First-principles data

Q: What does LDA + Kubo-Greenwood on PBEsol geometries give for randomly placed Al atoms on W sites in Al5W (P6322) (6.2 per 100 lattice sites, or 38% of the W sites, atoms at rest, averaged over directions) (remark: not checked against measurements)?
A: The residual resistivity ρ_0 is 92.4 μΩ cm and the residual resistivity per unit defect concentration is 15 μΩ cm per % of sites.

Task: estimate the RPBE//rev-vdW-DF2 result for cyclo[C(CH2CH3)CH(O)CHCHCHCH]* + * → cyclo[C(CH2CH2)CH(O)CHCHCHCH]* + H* over Ru(10-15).
Answer: activation energy (E_a) relative to the adsorbed reactant state 0.63 eV

Task: estimate the ωB97M-V//ωB97X-D3(BJ) result for the electron-attachment-induced cleavage of vapor-phase RuBr2(CO)3 into neutral RuBr(CO)3 and the atomic bromine anion (remark: not checked against measurements).
Answer: E_th (thermochemical, 0 K) -0.92 eV

Q: What does scalar-relativistic r2SCAN give for a single gas-phase pair of neutral As and Ag atoms (lowest electronic state found, spin-unrestricted)?
A: The difference between the numbers of majority- and minority-spin electrons at 1.5 Å is 2, the difference between the numbers of majority- and minority-spin electrons at 1.6 Å is 2, the difference between the numbers of majority- and minority-spin electrons at 1.8 Å is 2, the difference between the numbers of majority- and minority-spin electrons at 2 Å is 2 and the difference between the numbers of majority- and minority-spin electrons at 2.2 Å is 2.

Task: estimate the r2SCAN with a full core hole result for an O atom (neighbours Ga at 1.86 Å (which has 3 O), Ga at 1.94 Å (5 O), In at 2.07 Å (7 O); 3.32 Å from the defect) at an O vacancy (charge 0; the missing O was bonded to 1 In and 2 Ga; nearest metals Ga at 1.6 Å, In at 1.6 Å, Ga at 2.7 Å, Ga at 3.0 Å and In at 3.2 Å) in amorphous In-Ga oxide (In:Ga = 1:1) (remark: such values missed their lab check; a learned potential made the glass).
Answer: chemical shift of the O K absorption edge onset vs. the same atom with the defect absent -0.39 eV and shift in the center of gravity of the O K-edge absorption relative to the same atom without the defect -0.10 eV

Task: estimate the r2SCAN+rVV10 result for a (001)-oriented anatase TiO2/ZrO2 superlattice (3 and 1 cation planes in turn, stress-free, space group C2, the ideal anatase cell's axes a ≤ b) (remark: not checked against measurements; its symmetry isn't settled).
Answer: unit cell parameter a 3.839 angstrom, unit-cell edge length b 3.839 angstrom, unit-cell dimension c 9.820 angstrom, volume per f.u. 36.18 Å^3 and largest absolute difference between a cell angle and 90° 0.1 °

Q: What does r2SCAN give for the N-for-O substitution in amorphous Ga-Zn oxide with 2 Ga to every 1 Zn (charge +1, as N bonded to an O, with O bonded to Ga at 1.86 Å, Zn at 2.09 Å, and N bonded to Ga at 1.93 Å, Ga at 1.98 Å, Ga at 2.05 Å) (remark: a learned potential made the glass)?
A: The d(O–N) is 1.511 angstrom, the highest harmonic LVM wavenumber of the defect in a rigid host is 826 cm^-1, the Bader charge q_Bader of that O is -0.91 e and the Bader charge q_Bader of that N is -0.93 e.

Task: estimate the PBEsol result for the band of the symmetric Si-C stretch of CH3 bonded to Si (one mode per cell) at the reacting site after the step C-H* + SiMe3(NMe2) → C-SiMe3* + HNMe2 on diamond(111) with each topmost C atom bonded to one H atom (0.9 nm² cell) (remark: the product may have lower forms).
Answer: vibrational frequency in the harmonic approximation 630 cm^-1

Q: What does ωB97M-V/SMD//B3LYP-D4 give for neutral Ge–O bond hydrolysis in GeCl3–OGeH3 (GeO2 cluster model) in water (3 further explicit waters, in pure water, associative path) (remark: this method missed its lab check)?
A: The Gibbs free energy of association of the separated reactants into the reactant complex at 25 °C is 27.8 kJ mol⁻¹, the Gibbs free energy at 25 °C of adduct intermediate Int1 referenced to the infinitely separated reactants is 21.8 kJ mol⁻¹, the Gibbs free energy of the second transition state (H transfer) relative to the separated reactants at 25 °C is 32.0 kJ mol⁻¹, the ΔG of the second intermediate vs. separated reactants (adduct, 25 °C) is 27.0 kJ mol⁻¹, the Int3 adduct free energy vs. free reactants (25 °C) is 25.5 kJ mol⁻¹ and the product-complex free energy at 25 °C, referenced to the free reactants is 26.9 kJ mol⁻¹.

Q: What does r2SCAN give for Nb at the Σ11 (332)[1-10] symmetric tilt grain boundary in bcc Mo (substituting for Mo 0.7 Å from the boundary plane, one solute atom per 0.93 nm²) (remark: this method missed its lab check)?
A: The segregation energy relative to a substitutional site in bulk Mo (negative = favorable segregation) is 0.51 eV.

Task: estimate the PBEsol on HSE06 geometries result for a complex of a Cl dopant on an O site and an O monovacancy (Cl_{O}–V_{O}) in monoclinic ZrO2 (P2_1/c) (charge -2, spin 1/2, on the O site with 4 Zr at a mean 2.21 Å and the O site with 3 Zr at a mean 2.09 Å, about C1 symmetry).
Answer: combined contribution of all chlorine atoms to the net spin magnetisation 0.01 electrons, combined contribution of all oxygen atoms to the net spin magnetisation 0.28 electrons and combined contribution of all zirconium atoms to the net spin magnetisation 0.71 electrons

Task: estimate the LDA result for La-substituted anatase TiO2 with 2 La on the Ti sublattice and 1 vacancy on the O sublattice per 24 f.u. (lowest arrangement found, stress-free, space group Pmm2, the ideal anatase cell's axes a ≤ b) (remark: not checked against measurements; the anatase cell is partly reconstructed; an anion lies between two sites, so this means little; the cell is polar, so this may be a frozen ferroelectric's response; includes local shifts around the defects).
Answer: ionic polarization calculated from formal charges 25.4 μC/cm2